Al6 S1 Se5 [P3m1], (0001) plane strained biaxially by +3%, remaining dimensions unchanged; DD-PBE0; calculated band gap: 2.11 eV
ScAuHg [P4/mmm]; LDA; formation energy: -0.68 eV/atom
Bi1 Pd1 Pt2 Te1 [P2<sub>1</sub>/m]; PET-OMat-S (machine-learned potential) (remark: doubtful: it relaxed to a cell whose proportions differ from the given one's by over 8%); formation energy: -0.18 eV/atom
Zr2TaVGe2 [Immm]; HSE06; formation energy: -0.81 eV/atom
tetragonal MoGe<sub>2</sub>, -1.2% (100) biaxial strain; SG4; density of states within about 0.2 eV of the Fermi level: 0.209 states/eV per atom; mean Fermi velocity: 4.084 10⁵ m/s; energy relative to the unstrained cell: 5.511 meV/atom; mean in-plane stress, positive in tension: -4.921 GPa
C<sub>6</sub>H<sub>6</sub>Br<sub>2</sub>N<sub>2</sub>O [P-1]; MACE-MPA-0+D3(BJ) (machine-learned potential) (remark: doubtful: it relaxed to a cell whose proportions differ from the given one's by over 8%); volume: 12.9 Å³/atom
C2N2Te3 [Pnma]; GW (G0W0 from r²SCAN); calculated smallest direct gap: 3.060 eV
Ca1 O2 [I4/mmm]; DD-RSH-CAM; calculated smallest direct gap: 7.356 eV